Calculated properties

With ωB97M-V//ωB97X-D3(BJ), we obtain for the gas-phase reaction HfCl4 + SiF(OH)(OSiH3)2 → Hf(OSiF(OSiH3)2)Cl3 + HCl (second reactant: a molecular model of a silanol beside a fluoride; surface modeled: silica) (remark: not checked against measurements) a ΔH of reaction at 298 K of -13.5 kJ/mol, a Gibbs free energy of reaction at 100 °C and 1 bar of 6.1 kJ/mol, a Gibbs free energy of reaction at 200 °C and 1 bar of 11.6 kJ/mol, a Gibbs free energy of reaction at 300 °C and 1 bar of 17.0 kJ/mol and a Gibbs free energy of reaction at 400 °C and 1 bar of 22.4 kJ/mol.
With r2SCAN ΔSCF on HSE06 geometries, we obtain for a Hf atom (bonded to 7 O at 2.02 to 2.34 Å; 4.0 Å into the orthorhombic HfO2 from the interface) in a stack of orthorhombic HfO2(100) on amorphous SiO2 (remark: atoms' shifts narrowly missed their lab check; one small model of the interface; the frozen core made Hf's shifts 21% too large in test molecules) a Hf 4f core-level shift relative to the mean binding energy inside orthorhombic HfO2 of -0.07 eV.
With r2SCAN-D4//ωB97X-D3(BJ), we obtain for the gas-phase dissociative electron attachment e⁻ + ZnCpEt → ZnCp + C2H5⁻ (remark: not checked against measurements) a thermodynamic threshold energy at 0 K of 3.03 eV.
With LAK + Boltzmann transport with a constant mean free path, we obtain for L12 InPt3 (structure optimized with r2SCAN) (remark: not checked against measurements) an orbital MR (B ⊥ I, Bλ = 100 T nm, three-axis average) of 0.75 %, an orbital MR (B ⊥ I, Bλ = 1000 T nm, three-axis average) of 31 %, an orbital LMR at B × MFP = 100 T nm (mean of three axes) of 0.47 % and an orbital LMR at B × MFP = 1000 T nm (mean of three axes) of 22 %.
With r²SCAN, we obtain for scandium-doped wurtzite AlN (45.8% of cation sites) (zero pressure, single Al26Sc22N48 SQS realization, uniform (no nucleation or domain walls) switching through the layered hexagonal structure) (remark: not checked against measurements) a polarization switching barrier of 36.5 meV per formula unit and a total energy change on polarization reversal with the dopant configuration frozen of -2.2 meV per formula unit.
With r2SCAN+rVV10, we obtain for ilmenite BaTiO3 (relaxed to zero stress, R-3 symmetry) (remark: not checked against measurements; the ilmenite-type cell's phonons weren't tested) a shortest unit-cell edge of 5.419 Å, a second-longest lattice constant of 5.419 Å, a largest of the lattice constants a, b and c of 16.753 Å, a Vf.u. of 71.00 Å³ and a largest atomic shift from an ideal position of 0.37 Å.
With rev-vdW-DF2//r2SCAN+rVV10, we obtain for PCl3 adsorbed on amorphous Si3N4 with 4.3 NH2 and 4.3 NH per 100 Å² of surface (surface cell area 1.16 nm²) (remark: not checked against measurements; one patch of a glass that a learned potential made; the adsorbed molecule has a nearly broken bond; the slab has a lower form) an adsorption energy of the intact molecule, negative when bound of -0.86 eV.
With r2SCAN+rVV10, we obtain for the band of the C-C stretch of CH3 bonded to C (mixed with the rock of CH3 bonded to N; rock of CH3 bonded to C; one mode per cell) at the reacting site after the step Si-H* + Hf(NEtMe)4 → Si-NEtMe* + HfH(NEtMe)3 on 2×1-reconstructed (100) face of silicon with one hydrogen atom chemisorbed on every dimer atom (1.2 nm² surface cell) (remark: the product may have lower forms) a mean length of the bonds involved in the stretch of 1.521 Å, a Cartesian harmonic force constant k coupling the two atoms along their bond of 18.2 eV/Å² and an assigned motion's contribution to the vibrational band of 20 %.
With r2SCAN + Boltzmann transport with a constant mean free path, we obtain for OsHfGe (#189) (structure optimized with r2SCAN) (remark: this method missed its lab check; a component's sign depends on the scattering that is assumed; so anisotropic that a polycrystal's value can lie far from the mean) an ordinary RH (B ∥ a, B → 0, 295 K) of -1.28 ×10⁻¹⁰ m³/C, a low-field ordinary Hall coeff. (295 K, B ∥ c, n-type negative) of -21.0 ×10⁻¹⁰ m³/C and an orientationally averaged weak-field ordinary Hall coefficient at 295 K of -7.84 ×10⁻¹⁰ m³/C.
With r2SCAN on r2SCAN+rVV10 geometries, we obtain for one Ne atom in FSG dielectric (SiOF) with [F] = 7 at.% (Si36F8O68) (most stable site in a single supercell, center 2.93 Å from the nearest unperturbed host atom, shortest guest–host distance d(Ne–O) = 2.94 Å) (remark: not checked against measurements; the glass is a bond-switching model) a binding energy of the dissolved species in the host (free gas as zero, negative if bound) of -0.06 eV.
With transition-state theory on rev-vdW-DF2//r2SCAN+rVV10, we obtain for the reaction Ru(tmm)(CO)3 → Ru(tmm)(CO)2* + CO* (Ru(tmm)(CO)3 = tricarbonyl(trimethylenemethane)ruthenium) at a full inhibitor layer of butylphosphonic acid (bound by BuPO3H2 → PC4H10O3* + H*; 3.8 per nm²), less one molecule per cell, on clean (001) surface of C54-TiSi2 (lateral cell area 1.57 nm², under 10 Pa of gas) (remark: not checked against measurements; a surface atom is drawn up, over an unknown barrier; from a constrained structure, not a true saddle; the slab has a lower form; with estimated vibrations) a log10 of the rate constant from the adsorbed state in s⁻¹ at 250 °C of -5.3.
With r2SCAN + T-matrix, we obtain for substitutional Se in cubic diamond (carbon) (in the q = +2 charge state) (remark: not checked against measurements) a phonon-scattering resonance frequency f_res of 8.9 THz.